{"compound": "gas-phase dissociative ionization e⁻ + AlCl2(OPh) → AlCl(OPh)⁺ + Cl + 2 e⁻", "method": "CCSD(T)//ωB97X-D3(BJ)", "remark": "not checked against measurements", "0 K thermochemical threshold energy [eV]": 12.44}
{"compound": "BN", "space_group": "F-43m, cubic", "system": "antisite B on the N sublattice, total magnetic moment 1 μB for q = -1 and 0 μB for q = -2", "method": "DFT (r2SCAN)", "mass-weighted lattice relaxation ΔQ between the -1 and -2 charge states [amu^½ Å]": 0.60, "maximum displacement of any atom between the q = -1 and q = -2 geometries [angstrom]": 0.09}